SrZrO₃ (perovskite), film orientation: (001), biaxial strain: -1%, SG: P21/m, axes: pseudocubic, a ≤ b; PBEsol on r2SCAN+rVV10 geometries (remark: not checked against measurements); mean Born effective charge Z*aa of O -2.82 e; mean Born effective charge Z*bb of O -2.80 e; mean cc component of the Born effective charge tensor of O -2.80 e
the aqueous reaction H2O + Si(GeH3)(OSiH3)3 → Si(OH)(OSiH3)3 + GeH4, undissociated molecules at 1 mol/L in pure water, no explicit solvent; ωB97M-V/SMD//B3LYP-D4 (remark: checked against only a few measurements); reaction Gibbs energy ΔrG at 25 °C -110.4 kJ/mol; electronic energy difference ΔEel (products minus reactants) -94.7 kJ/mol
HfO₂ [P4₂/nmc], In substitutional on Hf; HSE06 (remark: this charge state isn't settled); distance between In and its nearest neighbor O in the +1 charge state 2.09 Å; off-centre displacement of the In atom at charge +1 0.04 Å; distance between In and its nearest neighbor O in the -1 charge state 2.10 Å; off-centre displacement of the In atom at charge -1 0.01 Å; distance between In and its nearest neighbor O in the -3 charge state 2.48 Å; off-centre displacement of the In atom at charge -3 0.00 Å
wurtzite-type AlN with indium substituted on 33.3% of the cation sites, (0001)-oriented film at +2% biaxial strain, single Al₃₂In₁₆N₄₈ special quasirandom structure; r2SCAN (remark: not checked against measurements); lattice parameter a 3.312 Å; unit-cell edge c 5.168 Å
isolated I⁰–Cs⁰ atom pair, lowest-lying electronic state obtained; scalar-relativistic r2SCAN; HOMO energy at 1.4 Å -1.83 eV; HOMO energy at 1.5 Å -2.59 eV; HOMO energy at 1.6 Å -2.45 eV; HOMO energy at 1.8 Å -2.69 eV; HOMO energy at 2 Å -2.61 eV; HOMO energy at 2.2 Å -3.41 eV
a-GaZnO (Ga:Zn = 5:1), Ga atom (with a share of the trapped electrons; neighbours O at 1.85, 1.88 and 1.91 Å; nearest metal Ga at 2.48 Å; 3.45 Å from the defect) at interstitial H (charge -1; as a hydroxyl; nearest metals Ga at 2.6 Å, Zn at 2.7 Å, Ga at 3.1 Å, Ga at 3.2 Å and Ga at 3.3 Å); r2SCAN ΔSCF (remark: not checked against measurements; a learned potential made the glass; metals trap two of the electrons, and in HSE06 such forms are almost never as stable as charge +1; includes a lasting rearrangement of the glass; without the cell's charged background, about 0.2 eV higher per unit of positive charge); Ga 2p core-level binding energy shift relative to the Ga average in the defect-free film -0.52 eV
amorphous In-Ga-Zn-O (In:Ga:Zn = 1:3:6), O atom (bonded to 2 In and 1 Zn; to 1 In and 2 Zn without the defect; 1.62 Å from the defect) at interstitial H (charge -1; as a hydroxyl; nearest metals Zn at 2.4 Å, Zn at 2.7 Å, In at 2.7 Å, In at 2.7 Å and In at 2.8 Å); r2SCAN (remark: not checked against measurements; a learned potential made the glass; metals trap two of the electrons, and in HSE06 such forms are almost never as stable as charge +1; includes a lasting rearrangement of the glass; without the cell's charged background, about 0.2 eV higher per unit of positive charge; with the core hole its sign may differ); O 1s XPS binding energy shift (initial-state approximation) referenced to the mean of all O sites in the defect-free film -0.07 eV; initial-state O 1s core-level binding energy shift relative to the same atom in the defect-free structure 0.49 eV
a parallel bilayer of CdI2-type CaCl2 on InSe sliding from AbbA BcA to AbbA CaB stacking, sites lettered from the bottom, anions in capitals, strained to a common lattice; LDA (remark: not checked against measurements; the LDA lacks long-range dispersion); interlayer binding energy (in AbbA CaB stacking) 7.92 meV/Å²